otherwise clean Si0.5Ge0.5(001)-2×1, strained to the lattice of Si (−2.0%), reaction H* + H* → H2(g) (recombinative desorption) at neighbouring atoms of two dimers in one row (Si-H and Ge-H), 2.36 nm² cell by rev-vdW-DF2//r²SCAN+rVV10 (remark: not checked against measurements; one random arrangement of the alloy) → reaction energy (to the separated products) 1.01 eV, reaction energy (to the adsorbed products, before desorption) 1.21 eV